Compound  Symmetry  Case  Method  κ_lat (a axis) [W/m·K]  κL along b [W/m·K]  κL,c [W/m·K]
Ag₂In₂SiS₆  Cc  at 300 K  r2SCAN  0.62  0.51  0.74